When AsF6Hg2 (C2/m) (r2SCAN-relaxed structure, a < c < b) is calculated with r2SCAN+SOC + Boltzmann transport with a constant mean free path (remark: the same calculation in r2SCAN missed its lab check; without dispersion, so weakly bound layers or chains may lie too far apart; so anisotropic that a polycrystal's value can lie far from the mean; numerically unsure, as it hardly conducts in one direction), the effective carrier density derived from the magnitude of the averaged Hall coefficient at 295 K is 0.254 ×10²² cm⁻³. We ran r2SCAN + Boltzmann transport with a constant mean free path on cesium graphite (P6/mmm) (structure optimized with r2SCAN) (remark: this method missed its lab check; so anisotropic that a polycrystal's value can lie far from the mean) and found that its effective carrier density derived from the magnitude of the averaged Hall coefficient at 295 K is 1.22 ×10²² cm⁻³ and its μ_Hall/ℓ (T = 295 K, MFP ℓ in nm) is 2.31 cm2/V·s. We ran HSE06 + Boltzmann transport with a constant mean free path on Zr5GeSb3 (P63/mcm) (r2SCAN structure) (remark: the same calculation in r2SCAN missed its lab check) and found that its effective carrier density derived from the magnitude of the averaged Hall coefficient at 295 K is 0.459 ×10²² cm⁻³ and its μ_Hall/ℓ (T = 295 K, MFP ℓ in nm) is 5.37 cm2/V·s. When LiC6 (P6/mmm) (r2SCAN structure) is calculated with LAK + Boltzmann transport with a constant mean free path (remark: the same calculation in r2SCAN missed its lab check; so anisotropic that a polycrystal's value can lie far from the mean), the effective carrier density derived from the magnitude of the averaged Hall coefficient at 295 K is 2.42 ×10²² cm⁻³ and the μ_Hall/ℓ (T = 295 K, MFP ℓ in nm) is 2.04 cm2/V·s. When Ca2Li2O10Ta3 (I4/mmm) (structure optimized with r2SCAN) is calculated with PBEsol + Boltzmann transport with a constant mean free path (remark: the same calculation in r2SCAN missed its lab check; so anisotropic that a polycrystal's value can lie far from the mean; numerically unsure, as it hardly conducts in one direction), the effective carrier density derived from the magnitude of the averaged Hall coefficient at 295 K is 0.255 ×10²² cm⁻³. We ran HSE06 + Boltzmann transport with a constant mean free path on Ga6Y (P4/nbm) (structure optimized with r2SCAN) (remark: the same calculation in r2SCAN missed its lab check; so anisotropic that a polycrystal's value can lie far from the mean) and found that its effective carrier density derived from the magnitude of the averaged Hall coefficient at 295 K is 1.91 ×10²² cm⁻³ and its μ_Hall/ℓ (T = 295 K, MFP ℓ in nm) is 1.25 cm2/V·s. When Li2AuGe (F-43m) (r2SCAN structure) is calculated with r2SCAN + Boltzmann transport with a constant mean free path (remark: this method missed its lab check), the effective carrier density derived from the magnitude of the averaged Hall coefficient at 295 K is 3.12 ×10²² cm⁻³ and the μ_Hall/ℓ (T = 295 K, MFP ℓ in nm) is 1.82 cm2/V·s. We ran r2SCAN + Boltzmann transport with a constant mean free path on potassium graphite (Fddd) (relaxed using the r2SCAN functional, a the shortest axis and c the longest) (remark: this method missed its lab check; so anisotropic that a polycrystal's value can lie far from the mean) and found that its effective carrier density derived from the magnitude of the averaged Hall coefficient at 295 K is 1.10 ×10²² cm⁻³ and its μ_Hall/ℓ (T = 295 K, MFP ℓ in nm) is 2.87 cm2/V·s.